Calculated properties

## Li2CoNiO4 (Imma, #74)
PBE+U results
net magnetization: 0.1 Bohr magnetons per atom

## HfMoN2 (P-6m2, #187), at 15 GPa
DFT (PBEsol) results
DOS within ~0.2 eV of EF: 0.284 states/eV per atom
average band velocity magnitude at EF: 2.639 10⁵ m/s